First-principles data

Cu₄Fe₃Ni (P4̄m2, No. 115) by SevenNet-l3i5 (machine-learned potential) => bulk modulus B_0 149 GPa
La₂ScSn₂ (Immm, No. 71) by hybrid DFT (HSE06) => bulk modulus B_0 61 GPa
RbCoS₂ (R3̄m, No. 166) by DFT-PBEsol => bulk modulus B_0 74 GPa
LiAlSe₂ (Aem2, No. 39) by PET-MAD-S 1.6 (machine-learned potential) => bulk modulus B_0 37 GPa
Cr5Sn (Cmmm) by SevenNet-l3i5 (machine-learned potential) => bulk modulus B_0 191 GPa
Mo4S6TeSe (Pm) by GFN1-xTB (tight binding) (remark: doubtful: it relaxed to a cell whose proportions differ from the given one's by over 8%) => bulk modulus B_0 57 GPa
PdNi3 (I4/mmm) by PET-OMat-S (machine-learned potential) => bulk modulus B_0 188 GPa
zinc-blende ZnPo by GAM => bulk modulus B_0 27 GPa
Cu₂HgPbSeTe₃ (Cm, No. 8) by SevenNet-0 (machine-learned potential) => bulk modulus B_0 39 GPa
GdO₂ (C2/m, No. 12) by DFT-PBEsol => bulk modulus B_0 149 GPa
Ta6PtAl (Pm-3), on the lattice of V6PtAl by MACE-MPA-0 (machine-learned potential) => bulk modulus B_0 454 GPa
Mn4Fe2GaGe (Pmmm) by DFT-PBEsol => bulk modulus B_0 199 GPa
MnRu₂PdCo₂ (P4mm, No. 99) by rVV10 (remark: not the ground state) => bulk modulus B_0 174 GPa
Sr₃Al₂Sn₄ (C2/m, No. 12) by DFT-PBEsol => bulk modulus B_0 41 GPa
MgPd₅Ga₂ (I4/mmm, No. 139), in the MgPd₅Cd₂ lattice by DFT-PBEsol => bulk modulus B_0 101 GPa
chalcopyrite CuGaS₂ by DFT-PBEsol => bulk modulus B_0 87 GPa [experiment: bulk modulus 96 GPa (chalcopyrite)]